Computed values

When neutral V<sub>O</sub> (site 2 of 2) in Rh2O3(II)-type Al<sub>2</sub>O<sub>3</sub> (supercell of 40 atoms) is calculated with DFT-PBE, the average displacement of first-nearest-neighbor atoms away from the defect site is -0.061 angstrom and the maximum host-atom displacement Δr<sub>max</sub> is 0.157 angstrom.

When HfTi<sub>3</sub>O<sub>8</sub> in No. 121 is calculated with DFT-PBEsol, the harmonic mean of the directional hole effective masses is 1.366 m0.

We ran HSE06@PBE on N<sub>P</sub> in Al<sub>2</sub>PAs in No. 115 (on 1 of 8 sublattice sites) and found that its calculated largest gap near E<sub>F</sub> is 1.742 eV and its calculated energy of the lowest unoccupied state relative to the highest occupied state is 1.742 eV.

When BaSrRuO4 in I4mm is calculated with DFT-HSE06, the calculated E<sub>gap</sub> is 0.00 eV.

We ran DFT-PBEsol on neutral Ga<sub>Al</sub> in Na<sub>2</sub>GaAlO<sub>4</sub> in No. 12 (supercell size: 32 atoms, reference: pure elements) and found that its formation enthalpy is 2.82 eV.

When MgSnGe<sub>2</sub>O<sub>4</sub> in No. 38 is calculated with DFT (LDA) (remark: doubtful: the cell and its end members may not have kept one structure), the mixing enthalpy with respect to Amm2 MgSn<sub>3</sub>O<sub>4</sub> and Amm2 MgGe<sub>3</sub>O<sub>4</sub> is 20.84 meV per atom.

We ran DFT-PBE on the (001) surface of FeS in Pnma (11.1 Å film) (remark: doubtful) and found that its mean nearest-neighbour distance is 2.182 angstrom, its separation of the film's two opposite outermost atomic planes is 10.61 angstrom and its shortest interatomic distance is 2.135 angstrom.

When the (11-20) surface of Zn3SSeTe in P3m1 (6.0 Å film) is calculated with DFT-PBEsol, the mean nearest-neighbour distance is 2.369 angstrom, the separation of the film's two opposite outermost atomic planes is 4.747 angstrom and the shortest interatomic distance is 2.254 angstrom.

When TaNbSi in No. 156 is calculated with MACE-MPA-0 (machine-learned potential), the cell volume per atom is 17.2 Å³/atom.

We ran DFT-PBE on an IrRh<sub>2</sub>Al<sub>3</sub>(001) slab in No. 12 (12.6 Å thick film) and found that its calculated E<sub>gap</sub> is 0.00 eV.

When Ag<sub>10</sub>P<sub>2</sub>S<sub>8</sub>I<sub>3</sub>Cl in No. 8 is calculated with DFT-PBE, the m<sub>e</sub>* is 0.21 m0.

We ran DFT-PBEsol on a 2D sheet of GeTe and found that its calculated largest gap near E<sub>F</sub> is 0.663 eV and its calculated energy of the lowest unoccupied state relative to the highest occupied state is 0.663 eV.

We ran DFT (LDA) on ZnCdHg<sub>2</sub>S<sub>3</sub>Se in No. 25 and found that its arithmetic mean of the Voigt and Reuss shear moduli is 19.38 GPa, its Hill-averaged Young's modulus is 52.99 GPa, its ω<sub>max</sub>(Γ) of the simulation cell is 313.0 cm⁻¹, its ν (Hill average) is 0.367, its v<sub>L</sub> (polycrystal) is 3.739 km/s and its polycrystalline transverse sound velocity is 1.712 km/s.

When a sheet of Cu2SeTe in Pmm2 (3 layers) is calculated with PBE+D3(BJ), the mean nearest-neighbour distance is 2.482 angstrom, the vertical height h between the lowest and highest atoms is 16.67 angstrom and the mean interlayer distance is 6.468 angstrom.

We ran r²SCAN+rVV10 on a (110) slab of chromatite (CaCrO<sub>4</sub>) (10.4 Å thick film) (remark: doubtful) and found that its CBM depth below vacuum is 5.22 eV.

We ran rev-vdW-DF2 on a sheet of Mo3ReS8 and found that its electronic DOS in a window of about ±0.4 eV centered on the Fermi energy is 0.290 states/eV per atom.